Computed values

Calculations on Ni2RhCu3 in P21/m with r2SCAN yield a net magnetization of 0.30 Bohr magnetons per atom.